First-principles data

Crystal	Space group	Case	Method	Remark	Result
beta-phase Ga2O3(010), fluorinated and restructured, with terminal and bridging F, 2 F having replaced each of 0.7 O per nm²	-	1.37 nm² surface cell	r2SCAN+rVV10	a rebuilt layer, which a real surface needn't reach	shift of the vacuum level from the unmodified surface (against the potential deep in the slab) 0.09 eV
Nb2N	P-31m	C migration by the interstitial mechanism, at rest C takes a site of N and pushes that atom out, in the fastest direction, within the (001) plane, under 1 bar each of CH4 and H2, as if the solution stayed dilute and no compound formed	RPBE + harmonic transition-state theory on rescaled r2SCAN geometries and vibrations	not checked against measurements; the lowest interstitial has a host atom off its site, which may take a high barrier to reach; in the undisturbed crystal it would dissolve less, bind to vacancies more strongly and perhaps move faster; reaching this path from the most stable site may cost more; beyond the dilute limit, so only a formal value	log10 of the permeability in atoms/(m s) (400 °C) 0.5; log10 of the permeability in atoms/(m s) (800 °C) 10.8
otherwise H-covered Si(110)	-	band of the Si-H stretch of SiH bonded to three Si (mixed with the antisymmetric Ge-H stretch of GeH3 bonded to Ge; 2 modes per cell) at the reacting site after the step Ge2H6(g) → GeH3* + GeH3* (at two bonded surface atoms (bare Ge and bare Ge)), 1.3 nm² cell	r2SCAN+rVV10	the product may have lower forms	harmonic wavenumber (intensity-weighted mean) 2167 cm-1; anharmonic wavenumber (Morse estimate) 2088 cm-1; harmonic wavenumber with D in place of H 1557 cm-1
gas-phase formation of SiI2(OCH3)2 and H2 from SiHI2OCH3 and CH3OH by protonolysis	-	-	CCSD(T)//ωB97X-D3(BJ)	the same calculation in ωB97M-V missed its lab check on activation energies; its basis overbinds saddles with such heavy atoms, so the barrier is probably too low	activation enthalpy at 298 K (from separated reactants, singlet path) 111.7 kJ/mol
the transition state of the gas-phase protolysis HfF4 + CH3CH(CH3)OH → Hf(CH3CH(CH3)O)F3 + HF	-	singlet path	ωB97X-D3(BJ)	-	magnitude of the imaginary frequency 84 cm-1; total Hirshfeld charge on the first reactant's atoms -0.08 e
orthorhombic (Pca2_1) HfO2(001) ferroelectric capacitor with Ti-terminated TiN(111) electrodes at zero bias	-	8 cation planes thick, rock-salt TiN strained to fit the film, abrupt single-domain model, polarization counted from cubic fluorite, with 1/2 F added for each outermost cation at its top interface, at the top electrode	spin-polarized r2SCAN+rVV10 on geometries relaxed without spin	the same calculation in r2SCAN+rVV10 missed its lab check; includes any change in the interface's bonding	change in the electron barrier on polarization switching (pointing away from the electrode minus toward it) 0.55 eV
alpha-Al2O3	R-3c, no. 167	Zr incorporated on the Al sublattice paired with Ca incorporated on the Al sublattice, charge +2, spin 1, about C1 symmetry, nucleus: Ca with 6 O at 2.06 to 2.37 Å, part of the defect, 4.08 Å from the atom with the most spin	PBEsol on HSE06 geometries	the isotropic part lacks core polarization	isotropic ⁴³Ca hyperfine coupling a -8.07 MHz; axial ⁴³Ca hyperfine coupling b (A∥ = a + 2b) -1.72 MHz
Ni(dmap) adsorbed on Al-terminated Ni2Al3(10-11)	-	dmap: 1-dimethylamino-2-propoxide	rev-vdW-DF2	-	net Bader charge on the adsorbate -2.59 e; work function change on adsorption (one adsorbate per 1.21 nm²) -1.04 eV; highest harmonic wavenumber of the adsorbate 3042 cm-1
Pca2_1 Hf0.5Zr0.5O2 (010) slab in vacuum (6 cation layers)	-	polar axis c, Hf and Zr in alternate planes, 2×1 cell, bare, doped with 1 Sr for Hf and 1 O vacancy per 53 Å² cell, dopants in the outermost cation layer	r2SCAN+rVV10	this method missed its lab check; includes a lasting rearrangement of the host with the dopants in the middle; includes a rearrangement of a face with the dopants in the middle	segregation energy from the film's middle (negative if favorable) -1.309 eV per Sr
tetragonal HfSiO4	I4_1/amd, no. 141	missing Hf atom paired with a Si-on-Hf antisite, charge 0, spin 1, about C1 symmetry, nucleus: O with 1 Si at 1.62 Å and 2 Hf at 2.12 to 2.34 Å, 5.22 Å from the atom with the most spin	hybrid DFT (HSE06)	-	principal ¹⁷O hyperfine value (smallest in size) -0.44 MHz; principal ¹⁷O hyperfine value (middle in size) -0.48 MHz; principal ¹⁷O hyperfine value (largest in size) -8.28 MHz; core-polarization part of the isotropic ¹⁷O hyperfine coupling 2.02 MHz
shorted capacitor of polar (Pca21) ZrO2 (001) on Ti-ended TiN(111) and under Mo(110)	-	8 cation planes thick, rock-salt TiN and bcc Mo strained to fit the film, abrupt single-domain model, polarization counted from cubic fluorite	RPBE on r2SCAN+rVV10 geometries	not checked against measurements; a band edge is near the Fermi level in r2SCAN+rVV10, so carriers may spill into the film; electrons in the film probably pin an interface's barrier; such voltages were far off in lab checks, mostly with the wrong sign	built-in voltage (top electron barrier minus bottom, at zero displacement field) 0.83 V
a-InZnO (In:Zn = 1:5)	-	O atom (of a hydroxyl; neighbours Zn at 1.97 Å (which has 5 O), Zn at 2.05 Å (5 O), Zn at 2.09 Å (5 O); H at 0.969 Å; 0.97 Å from the defect) at interstitial H (charge +1; as a hydroxyl; nearest metals Zn at 2.4 Å, Zn at 2.5 Å, Zn at 2.5 Å, Zn at 2.6 Å and Zn at 2.6 Å), broadening = 1 eV, energy calibrated to expt. ZnO peak	LAK with a full core hole on r2SCAN geometries	not checked against measurements; a learned potential made the glass; includes a lasting rearrangement of the glass	peak cross-section of the O K-edge absorption (the only peak) 1.38 Mb
amorphous In-Ga oxide (In:Ga = 1:1)	-	O atom (bonded to 1 In and 2 Ga; 2.39 Å from the defect) at interstitial H (charge +1; as a hydroxyl; nearest metals In at 2.5 Å, Ga at 2.5 Å, Ga at 2.7 Å, Ga at 3.1 Å and Ga at 3.1 Å)	HSE06 on r2SCAN geometries	such values missed their lab check; a learned potential made the glass; includes a lasting rearrangement of the glass	quadrupole coupling C_Q of ¹⁷O 3.76 MHz
amorphous Si3N4 surface bearing 4.3 fluorine atoms and 4.3 NH groups per square nanometer	-	etch step (*N)SiF3 + CHF3(g) → *N(CHF2) + SiF4(g) (CHF3 breaking the last Si-N back bond; once the site has reacted with 2 HF), reaction site: Si, initial bonds to F: 1.57, 1.58 and 1.58 Å, to N: 1.67 Å, bond broken: 1.67 Å, cell area: 1.16 nm²	HSE06-D3(BJ)//r2SCAN+rVV10	not checked against measurements; one patch of a glass that a learned potential made; one site of one small amorphous model; the surface is metastable, as it has a lower form	adsorption energy before reaction (negative if bound) -0.34 eV
a-InGaO (In:Ga = 2:1)	-	In atom (bonded to 5 O and 1 H; to 6 O without the defect; 2.02 Å from the defect) at an O vacancy holding one H (charge +1; as H on metal; the missing O was bonded to 2 In and 2 Ga; nearest metals Ga at 2.0 Å, In at 2.0 Å, In at 2.2 Å, Ga at 2.5 Å and Ga at 3.7 Å)	DFT (r2SCAN)	such values missed their lab check, which had only other elements; a learned potential made the glass	quadrupole coupling C_Q of ¹¹⁵In -115 MHz; field-gradient asymmetry η 0.75
a-GaZnO (Ga:Zn = 1:5)	-	O atom (bonded to 1 Ga and 2 Zn at 1.82 to 1.95 Å), quenched sample no. 5, free of defects	r2SCAN with semicore states	such values missed their lab check; a learned potential made the glass	quadrupole coupling C_Q of ¹⁷O 4.24 MHz